We ran r2SCAN+rVV10 on monoclinic LuAgTe2 (space group P2/m, #10) and found that its ρ is 7.38 g/cc, its energy relative to competing phases is 33 meV atom⁻¹ and its energy of cohesion is 4.13 eV per atom. When LuAgTe2 (trigonal, CuScS2 type, P3m1) is measured, the density is 8.06 g/cm³ (X-ray).

We ran r²SCAN on trigonal KGaMo2O8 (space group P-3, #147) and found that its ρ is 3.71 g/cc and its energy of cohesion is 5.31 eV per atom.

When triclinic NaHg2F7 (space group P1, #1) is calculated with r²SCAN, the ρ is 6.61 g/cc, the energy relative to competing phases is 15 meV atom⁻¹, the energy of cohesion is 2.43 eV per atom and the N(EF) is 0.33 per eV per atom.

When tetragonal NaPdCrF6 (space group P4_2nm, #102) is calculated with r2SCAN+U, the ρ is 4.25 g/cc and the energy relative to competing phases is 10 meV atom⁻¹.

We ran GGA-PBE on orthorhombic Na2BeF4 (space group Fddd, #70) and found that its ρ is 2.47 g/cc, its energy relative to competing phases is 9 meV atom⁻¹ and its energy of cohesion is 4.51 eV per atom. Experiment gives Na2BeF4 (γ (orthorhombic), Pnma) a density of 2.48 g/cm³.

We ran r2SCAN+U on orthorhombic CsW2O6 (space group Imma, #74) and found that its ρ is 7.14 g/cc and its energy relative to competing phases is -2 meV atom⁻¹.

When trigonal RbRa2SbBr2 (space group P-3m1, #164) is calculated with r2SCAN+rVV10, the ρ is 5.19 g/cc, the energy relative to competing phases is 26 meV atom⁻¹ and the energy of cohesion is 3.43 eV per atom.

We ran r²SCAN on rhombohedral La2Pd6Cu11 (space group R-3m, #166) and found that its ρ is 9.45 g/cc, its energy relative to competing phases is 7 meV atom⁻¹, its energy of cohesion is 4.30 eV per atom and its N(EF) is 0.30 per eV per atom.